DFT results

We ran HISS on a C dangling bond (backed by three Si) near the interface of SiO2 on 4H-SiC(1-100) (1.4 Å into the 4H-SiC from interface 2) (remark: one site in one model; the same calculation in HSE06 failed its lab check) and found that its thermodynamic charge-state transition energy (0/-1) measured from the valence band top of 4H-SiC is 2.17 eV.